Calculated properties

With SevenNet-l3i5+D3(BJ) (machine-learned potential), we obtain for PbZn3Se2Te2 (space group Cm) (-1.2% biaxial strain in the (010) plane) an energy difference ΔE with respect to the unstrained lattice of 1.357 meV per atom and an average of the two in-plane principal stresses (tension taken as positive) of -0.644 GPa. Calculations on InAlO3 (space group R3c) (+4.5% biaxial strain in the (0001) plane, other dimensions held) with SevenNet-l3i5 (machine-learned potential) yield an energy difference ΔE with respect to the unstrained lattice of 58.87 meV per atom and an average of the two in-plane principal stresses (tension taken as positive) of 17.94 GPa. With PET-MAD-S 1.6 (machine-learned potential), we obtain for Sc3In2N5 (space group R-3m) (+3% biaxial strain in the (0001) plane) an energy difference ΔE with respect to the unstrained lattice of 27.73 meV per atom and an average of the two in-plane principal stresses (tension taken as positive) of 11.98 GPa. Calculations on AlSb (-1.5% biaxial strain in the (001) plane) with SevenNet-0 (machine-learned potential) yield an energy difference ΔE with respect to the unstrained lattice of 2.738 meV per atom and an average of the two in-plane principal stresses (tension taken as positive) of -0.981 GPa. Calculations on Pd2GeSi (space group Pmn2_1) (+1.5% uniaxial strain along [001], other dimensions held) with SevenNet-0 (machine-learned potential) yield an energy difference ΔE with respect to the unstrained lattice of 2.055 meV per atom and a uniaxial stress (tension positive) of 2.747 GPa. Calculations on Mo2S2SeTe (space group P3m1) (+1% uniaxial strain along [0001]) with PBE+D2 yield an energy difference ΔE with respect to the unstrained lattice of 0.384 meV per atom and a uniaxial stress (tension positive) of 0.583 GPa. With rSCAN, we obtain for Sn4GeSi3 (space group Pmm2) (+2.4% biaxial strain in the (010) plane) an energy difference ΔE with respect to the unstrained lattice of 12.45 meV per atom and an average of the two in-plane principal stresses (tension taken as positive) of 2.837 GPa. With DFT (PBE), we obtain for SnGeSe2 (space group R-3m) (+2.4% biaxial strain in the (0001) plane) an energy difference ΔE with respect to the unstrained lattice of 7.201 meV per atom and an average of the two in-plane principal stresses (tension taken as positive) of 1.899 GPa.